ordered AlTe₀.₅Se₀.₃₇₅S₀.₁₂₅ (P3m1), -2.4% (0001) biaxial strain by PBE+D3(BJ) (remark: doubtful) -> mean electron effective mass 0.58 m_e
PtIrW₆ (P4/mmm) by MACE-MPA-0 (machine-learned potential) -> elastic constant C44 81.44 GPa, Poisson's ratio (Hill average) 0.391, longitudinal speed of sound in a polycrystal 4.353 km/s, transverse speed of sound in a polycrystal 1.843 km/s, elastic Debye temperature 248.2 K
cubic barium chloride by DFT (PBE) -> Poisson's ratio (Hill average) 0.324, longitudinal speed of sound in a polycrystal 3.615 km/s, transverse speed of sound in a polycrystal 1.846 km/s, elastic Debye temperature 190.6 K
VAlTe₄, freestanding sheet, biaxial in-plane strain ε = -0.8% by DFT (PBEsol) -> density of states within about 0.2 eV of the Fermi level 0.569 states/eV per atom, spin polarisation near the Fermi level 50.02 %, largest spin moment on one atom 0.961 μB, energy relative to the unstrained cell 1.428 meV/atom, mean in-plane stress, positive in tension -0.624 N/m
PtRb₂S₂ (Immm) by HSE06@PBE -> calculated band gap 2.28 eV
Ge (germanium), freestanding sheet by HSEsol (remark: doubtful: this k-mesh is coarse for a metal) -> work function 4.52 eV
PtPdNi2Ge4 (Pm), +2% biaxial strain in the (001) plane by DFT (LDA) -> density of states within about 0.2 eV of the Fermi level 0.278 states/eV per atom
monoclinic InGaO3 (C2/m), -0.5% uniaxial strain along [010] by DFT (PBEsol) -> longest distance from Ga to its first shell of neighbours 1.873 Å, mean transverse strain 0.159 %
TiMo2Si2C5 (R3m) by vdW-DF2 -> density of states within about 0.2 eV of the Fermi level 0.468 states/eV per atom
Ca₃PCl₃ (Pm-3m), under +3.6% shear between [110] and [001] by DFT (LDA) -> calculated band gap 1.44 eV
MoCrN₂ (P-3m1), +0.5% (10-10) biaxial strain by MACE-MPA-0 (machine-learned potential) -> energy relative to the unstrained cell 1.043 meV/atom, mean in-plane stress, positive in tension 3.649 GPa
Ge3SiO8 (C2/m), -2.4% uniaxial strain along [100] by hybrid DFT (HSE06) -> calculated band gap 4.43 eV